Computed values

At the DFT-r2SCAN level, Pb incorporated on the Si sublattice in low quartz (silica) (charge 0) (remark: such values missed their lab check; the frozen core may make Si's shifts 10 to 20% too large) shows an initial-state Si 2p ΔBE referenced to the defect-free host (1 atom, distance to defect center 3.2 Å, algebraic minimum over 2 nonequivalent sites at that distance) of -0.18 eV, an initial-state Si 2p core-level shift (CLS, binding-energy scale) from pristine bulk for one atom in the shell 3.2 Å from the defect center, higher in value of the shell's 2 site classes of -0.11 eV and an initial-state contribution to the Si 2p XPS binding-energy shift from the pristine crystal, averaged over 2 atoms 3.3 Å from the defect centre of -0.16 eV.
At the r²SCAN+rVV10 level, an unsupported (0001) slab of corundum-type α-Al2O3 (space group R-3c) containing 7 cation layers (indexed on a 4.8 × 4.8 × 13.0 Å cell, 2×2 cell, bare) (remark: not checked against measurements) shows a cation sublattice layer spacing L1–L2 (L1 at the surface, both faces averaged) of 1.718 angstrom, a cation sublattice layer spacing L2–L3 (L1 at the surface, both faces averaged) of 2.231 angstrom and a cation sublattice layer spacing L3–L4 (L1 at the surface, both faces averaged) of 2.170 angstrom.
According to transition-state theory on RPBE//r²SCAN+rVV10, the reaction O-Zr(NMe2)3* + O3 → O-Zr(NMe2)2(NMeCH2-OOOH)* (oxidant's insertion; following O-H* + Zr(NMe2)4 → O-Zr(NMe2)3* + HNMe2; the grafted Zr is bonded to two O of the surface) on hydroxylated monoclinic ZrO2(-111), with 4.5 bridging OH per nm² (1.33 nm² cell) (remark: not checked against measurements; a higher saddle may lie on the way; a lower path may exist; one determinant describes ozone poorly) has a log10 r (r in s⁻¹ per free site), from the gas phase at 1 Torr and 300 °C of 3.6 and a log10 r (r in s⁻¹ per free site), from the gas phase at 1 Torr and 400 °C of 3.4.
According to r²SCAN+rVV10//rev-vdW-DF2, the reaction BI* + H* → HI* + B* on Mo(321) (remark: not checked against measurements) has a reaction energy E_rxn, non-interacting separate adsorbates of 1.07 eV.
At the CCSD(T)//ωB97X-D3(BJ) level, dissociative electron ionisation of an isolated ZrCl(NH2) molecule giving neutral Zr(NH2), Cl⁺ and 2 outgoing electrons (remark: not checked against measurements; a ground state's spin is unsure) shows a reaction threshold energy from thermochemistry at 0 K of 17.93 eV.
According to ωB97M-V//PBE0-D3(BJ), the gas-phase reaction Co2(CO)8 → 2 Co(CO)4 (remark: not checked against measurements; unsure, as CCSD(T) disagrees) has a ΔH_298 of dissociation of 58.9 kJ/mol.
According to r²SCAN+rVV10, Ca:ZrO2 in the antipolar Pbca phase, 6.25 cation% Ca, with compensating V_O on 3.12% of O sites (stress-free, one quasi-random Zr30Ca2O62 cell) has a crystal volume per cation-sublattice site of 34.01 Å³.
At the optB88-vdW//r²SCAN+rVV10 level, the reaction [C4H7O]* + Hf(NMe2)4 → NMe2* + [C4H7O]Hf(NMe2)3* (Hf(NMe2)4 = tetrakis(dimethylamido)hafnium) at a full inhibitor layer of butanal (bound by butanal → C4H7O* + ½ H2; 5.6 per nm²) on clean TiN(100) (1.78 nm² cell) (remark: not checked against measurements; from a constrained structure, not a true saddle) shows an ETS relative to the separated reactants of 2.88 eV and an energy barrier with respect to the adsorbed state of 3.84 eV.
According to DFT-PBEsol, perovskite-type LaScO3 ((001) film at 0% biaxial strain, space group Pnma, pseudocubic axes a ≤ b, single domain at 0 K and fixed strain) (remark: not checked against measurements) has a lowest eigenvalue of ε(0) of 29.6, an intermediate principal value of the static permittivity tensor of 32.5 and a maximum principal static relative permittivity of 32.9.
At the DFT-r2SCAN level, an O atom (bonded to 2 In and 1 Zn at 1.95 to 2.12 Å) in a-InGaZnO4 (defect-free, quenched sample 2) (remark: such values missed their lab check; a learned potential made the glass) shows a ¹⁷O QCC (C_Q) of 4.65 MHz and a quadrupolar asymmetry of 0.52.
At the DFT-r2SCAN level, Zr incorporated on the Si sublattice in β-silicon nitride (charge 0, atom: N with 2 Si at 1.68 to 1.69 Å and 1 Zr at 2.00 Å, 2.0 Å from the defect) shows a ground-state Bader charge of N of -2.13 e and a shift in the QTAIM atomic charge of N from its value in the defect-free crystal of 0.18 e.
According to PBE0-D3(BJ)//ωB97X-D3(BJ), the gas-phase dissociative ionization e⁻ + IrCp(NMe3) → IrCp⁺ + NMe3 + 2 e⁻ (remark: not checked against measurements) has a reaction threshold energy from thermochemistry at 0 K of 8.20 eV.
According to vdW-DF2, HCHO on Ru(0001)-(1×1)-H with H in fcc hollow sites (coverage 0.99 per nm², intact) (remark: not checked against measurements; at best metastable, as a reacted form is lower in r2SCAN+rVV10) has an E_ads (negative for stable adsorption) of -0.19 eV.
According to harmonic transition-state theory on RPBE//rev-vdW-DF2, dissociation of adsorbed HN(CH3)2 into N(CH3)2* and H* on Si-terminated CoSi2(111) has a log₁₀ of the forward rate constant kf (s⁻¹) at 200 °C of 5.2, a log₁₀ of the forward rate constant kf (s⁻¹) at 300 °C of 6.7, a log₁₀ of the forward rate constant kf (s⁻¹) at 400 °C of 7.8, a log10 of the site-normalized backward rate constant in s⁻¹ at unit coverages, 300 °C of 7.7 and a log10 of the reactive sticking coefficient at 300 °C of -7.0.
At the ωB97X-D3(BJ) level, the product complex of the gas-phase silylation HfCl4 + SiHCl3 → Hf(SiCl3)Cl3 + HCl (singlet) shows a d(Hf–Cl) for the bond broken by the reaction of 2.80 angstrom, a Mayer bond order for the hafnium–chlorine bond that undergoes cleavage in the reaction of 0.32, a d(H–Si) for the bond broken by the reaction of 2.84 angstrom, a Mayer bond order for the hydrogen–silicon bond that undergoes cleavage in the reaction of 0.00, a Hf–Si distance (bond formed in the reaction) of 2.68 angstrom and a Mayer bond order of the Hf–Si bond formed in the reaction of 0.70.
According to r²SCAN+rVV10//rev-vdW-DF2, Mo(CH3C(CH2)(CH3)N)((CH3)3CN) adsorbed on Si-terminated tetragonal MoSi2(112) (remark: the same calculation in rev-vdW-DF2 missed its lab check) has a formation energy ΔEf with respect to solid molybdenum and gaseous CH4, NH3 and H2 of 4.70 eV.
At the rev-vdW-DF2//r²SCAN+rVV10 level, the reaction HBr(g) → Br(surface) + 1/2 H2(g) on Br/Pt(111) with 15.0 Br atoms nm⁻² adsorbed on the originally clean surface (0.80 nm² cell) (remark: r2SCAN+rVV10 missed its lab check; a rebuilt layer, which a real surface needn't reach; r2SCAN+rVV10's magnetism here may be an artefact) shows an integral reaction energy at this coverage, averaged from zero coverage of -0.47 eV.
According to ωB97M-V//ωB97X-D3(BJ), the gas-phase ligand exchange GaF3 + BH3 → GaHF2 + BH2F (remark: not checked against measurements) has a H(TS) − ΣH(isolated starting reactants) at 298 K for step 2 of 2 on the singlet path of -100.7 kJ/mol.
According to RPBE//rev-vdW-DF2, BC on Al/Co-terminated CoAl(110) (remark: the same calculation in rev-vdW-DF2 missed its lab check) has an E_f [BH3(g)/CH4(g)/H2(g) reference] of 1.79 eV.
At the scalar-relativistic r²SCAN level, an isolated neutral V–Xe atom pair (lowest electronic state found) shows a HOMO energy at 1.3 Å of -4.69 eV, a HOMO energy at 1.4 Å of -4.26 eV, a HOMO energy at 1.5 Å of -3.85 eV, a HOMO energy at 1.6 Å of -3.55 eV, a HOMO energy at 1.8 Å of -3.00 eV and a HOMO energy at 2 Å of -2.75 eV.
According to DLPNO-CCSD(T)/CBS//B3LYP-D4 plus ωB97M-V/SMD solvation, the aqueous cleavage of the Si-N bond of SiF3-NH2 (a cluster model of silicon nitride) by acid hydrolysis with H3O⁺ (3 further explicit waters, etchant at 1 mol/L, associative path) (remark: this method missed its lab check; probably too high, as the hydronium must stay beside the bond) has a Gibbs free energy of the reactant complex relative to the separated reactants at 25 °C of 40.3 kJ/mol, a G_rel of the Si–O bond-forming, H-transfer transition state TS1 (25 °C, zero at separated reactants) of 61.8 kJ/mol, a free energy of intermediate 1 (adduct) at 25 °C with respect to the separated reactants of 43.8 kJ/mol, a free energy of intermediate 2 (an adduct) with respect to the isolated reactants at 25 °C of -12.7 kJ/mol, a Gibbs free energy of the third intermediate (adduct) relative to the separated reactants at 25 °C of -23.5 kJ/mol and a Gibbs energy of the fourth transition state relative to the separated reactants (Si-N breaks and 3 H transfers, 25 °C) of 22.5 kJ/mol.
According to ωB97M-V//ωB97X-D3(BJ), the dissociation of gaseous RuOCl2⁺ into RuOCl and Cl⁺ (remark: not checked against measurements; a ground state's spin is unsure) has a ΔE_diss(0 K) of 6.47 eV.
According to LDA on r²SCAN+rVV10 geometries, an unsupported 8-cation-layer HfO2 (112) slab cleaved from the tetragonal P42/nmc phase (indexed on a 3.6 × 3.6 × 5.2 Å cell, with 2 H2O taken up on each face per 36 Å² cell) (remark: not checked against measurements; it may have no barrier to the lower form; sensitive to the arrangement of H; only metastable) has an absolute difference in E_vac between the top and bottom surfaces of 0.00 eV.
At the RPBE level, InCu4Ca [F-43m, #216] shows a unit-cell parameter a of 7.3801 angstrom.